DFT results

## In5Ga3As5Sb3 (space group #8), neutral arsenic antisite on the antimony site (site 1 of 3), 48-atom cell
LC-ωPBE results
remark: doubtful
calculated largest Eg near the Fermi energy: 3.621 eV
calculated ε(lowest unoccupied) − ε(highest occupied): 3.621 eV

## WCr (space group #129), (001) facet, 6.0 Å film
BLYP results
calculated energy gap: 0.00 eV

## perovskite BaHfS3, (001) facet, 10.4 Å film
DFT-r2SCAN results
remark: doubtful: it includes the strain energy of another functional's geometry
surface energy: 0.65 J/m2

## wurtzstannite Cu2ZnSnS4
evGW0@r2SCAN results
calculated ε(lowest unoccupied) − ε(highest occupied): 0.495 eV

## SnHgS2 (space group #164)
DFT-PBEsol results
shear modulus (VRH average): 13.86 GPa
VRH Young's modulus: 34.77 GPa
C11: 84.66 GPa
C12: 23.48 GPa
C13: 7.59 GPa
C33: 20.19 GPa

## NbPd4 (space group #87)
DFT-PBEsol results
ΔEf: -0.38 eV/atom

## Rh3Ga2Al2 (space group #166)
r2SCAN+SOC results
ΔEf: -0.83 eV/atom

## HfSnGe2O8 (space group #44)
r2SCAN+D3(BJ) results
cell volume per atom: 10.8 A^3/atom

## zircon-type GdVO4
DFT-HSE06 results
largest local magnetic moment (spin contribution): 6.941 μB

## Sc3InN4 (space group #139), substitutional carbon impurity at the nitrogen site (next to 2 In and 4 Sc), 25% C
DFT-r2SCAN results
unit cell dimension a: 4.551 Å
lattice parameter c: 9.351 Å
average distance from the impurity site to the 6 nearest atoms: 2.308 Å
change in average atomic volume: 2.666 %

## Y2IrSi2 (space group #12), substitutional silver impurity at the iridium site, 1 in 6
DFT-HSE06 results
remark: doubtful: it includes the strain energy of another functional's geometry
substitution energy E_sub: 2.15 eV

## TiNbCSn (space group #164), neutral carbon monovacancy (next to 6 Nb), 32-atom cell
DFT-PBEsol results
density of states within about 0.4 eV of the Fermi energy: 0.507 states/eV per atom

## Zr2PdAu3 (space group P4mm), neutral B interstitial, 24-atom cell
HSE12s results
density of states within about 0.4 eV of the Fermi energy: 0.320 states/eV per atom

## LiAgScAlSe4 (space group I-4)
DFT-PBEsol results
ΔEf: -0.98 eV/atom

## Nb2WCu2Al4 (space group #8)
DFT-r2SCAN results
cell volume per atom: 15.0 A^3/atom

## Ru4Co5 (space group #139)
MACE-MPA-0 (machine-learned potential) results
ΔEf: 0.17 eV/atom

## B3N2As (space group I-4m2)
DFT-PBEsol results
calculated min. direct gap: 0.826 eV

## Li2FeBr4 (space group #65), substitutional indium impurity at the iron site, 1 in 4
DFT-HSE06 results
calculated ε(lowest unoccupied) − ε(highest occupied): 0.754 eV
total spin magnetic moment of the cell: 11 μB
largest local magnetic moment (spin contribution): 3.643 μB

## Ni4Cu3 (space group I4/mmm), (100) surface, 3.7 Å film
DFT-r2SCAN results
work function φ: 4.43 eV

## W5Ir4Ni (space group P4/mmm)
DFT-r2SCAN results
density of states within about 0.2 eV of the Fermi energy: 0.519 states/eV per atom

## YbCeSe3 (space group #63), (100) facet, 6.0 Å film
BEEF-vdW results
remark: 4f levels left out
ionization energy: 5.56 eV

## CuAlF6 (space group #148)
DFT-PBEsol results
strong-absorption edge at α = 10 × 10⁴ cm⁻¹: 1.349 eV
R(589 nm): 36.50 %
refractive index at 589 nm: 1.785
589 nm extinction coefficient: 1.868
refractive index at 193 nm: 1.251
193 nm extinction coefficient: 0.013

## Hf2MoPtSi2 (space group #26), (010) facet, 15.4 Å film
DFT-HSE06 results
calculated energy gap: 0.00 eV

## Fe4CoSi (space group #123), (110) facet, 7.9 Å film
MACE-MPA-0 (machine-learned potential) results
surface energy: 2.22 J/m2